formula  symmetry  system  theory  remark  substitution energy [eV]
Fe₅Si₃  P6₃/mcm, No. 193  vanadium at the Fe position (8-fold site), 1 in 20  r²SCAN+rVV10  doubtful: it includes the strain energy of another functional's geometry  0.15
Co₂CaP₂  P3₂21, No. 154  Cu at the Co position (Cu(Co)) (site 2 of 2), 1 in 12  BLYP  doubtful: it includes the strain energy of another functional's geometry  1.41